First-principles data

β-O, under biaxial strain of +2% in the (0001) plane / LDA / magnetization M: 1.0 μ_B/atom